Within BEEF-vdW, Cs2PdAuO4 in Amm2 (remark: doubtful: it includes the strain energy of another functional's geometry) is found to have a ΔEf of -0.85 eV atom⁻¹.
Within PBEsol, Pd incorporated on the Co sublattice (PdCo) in Ru₆CoAg in P4/mmm, no. 123 (1 in every 4 substituted) is found to have a density of states within about 0.4 eV of the Fermi energy of 1.303 states/eV per atom.